| compound | space group | case | method | work function [eV] |
|---|---|---|---|---|
| Ba2 Ca7(10-10) surface | P-31m | 11.9 Å thick | PBEsol | 2.59 |
| Mo3 Si4 Ti2(1 0 0) surface | P2_1/c | 12.3 Å thick | HSE06 | 4.71 |
| Rh2Cu2Zn3 | R-3m | (0001) surface, 6.0 Å film | PBEsol | 4.65 |
| B1 Ir6 Sc2(1 1 1) surface | Fm-3m | 9.2 Å thick | HSE12s | 5.16 |
| CoNiB | Fdd2 | (010) surface, 9.2 Å film | HSEsol | 5.24 |
| Ca3PtGa3Sn2 | P-62m | (10-10) surface, 18.7 Å film | PBEsol | 3.38 |
| Ti2Rh3Cu | - | (10-10) film, about 7 Å thick ({211} on the underlying cubic axes), with Ag for the outermost Cu | BEEF-vdW | 4.25 |
| SrZrPt2 | P4/mmm | (110) surface, 4.8 Å film | rMS-RPBEl | 2.69 |
| Ir2 Ru1 Si2(0001) surface | P-3m1 | 10.2 Å thick | vdW-DF-C09 | 4.62 |
| C4 Nb1 Ta2 W1(1 1 0) surface | P4mm | 4.4 Å thick | HSE06 | 3.44 |
| Al1 Sc5 Zn4(1 0 1) surface | P4/mmm | 6.5 Å thick | r²SCAN | 3.56 |
| Co4 Mn1 Pd1(1 1 0) surface | P2/m | 4.4 Å thick | r²SCAN | 4.23 |
| Ag3 Al6 Zn1(10-10) surface | P-3m1 | 5.1 Å thick | PBEsol | 4.37 |
| As2 Ir1 La1 Rh1(1 0 0) surface | P4/nmm | 8.6 Å thick | PBEsol | 4.05 |
| W7Cr6 | R-3m | (10-11) surface, 4.1 Å film | PBEsol | 4.46 |
| NiAu4 | I4/m | (110) surface, 13.4 Å film | PBEsol | 5.19 |
| Ag1 Pd1 Sr2 | - | film, in (110) orientation,, thickness ≈ 13 Å, Au substituted for the outermost Ag | r²SCAN | 2.48 |
| Ca2 Cu2 Sn1(1 0 0) surface | C2/c | 14.1 Å thick | HSE06 | 2.50 |
| Ru2 Ti3 W1 | - | film, in (110) orientation,, thickness ≈ 9 Å, Pt substituted for the outermost Ru | r²SCAN | 4.55 |
| ScNiAl4 | P21/m | (110) surface, 11.4 Å film | PBEsol | 4.10 |
| Mo3 Ta1 Ti2(11-20) surface | P3m1 | 6.8 Å thick | r²SCAN+SOC | 4.70 |
| Au1 Ba2 Sr6(1 1 1) surface | Fm-3m | 14.1 Å thick | HSE03 | 2.56 |
| Ir1 Rh1 Si1 Zn1(1 1 0) surface | F-43m | 8.4 Å thick | BEEF-vdW | 5.21 |
| Bi1 Pd4 Pt4(1 0 0) surface | I4/mmm | 4.2 Å thick | r²SCAN+SOC | 4.87 |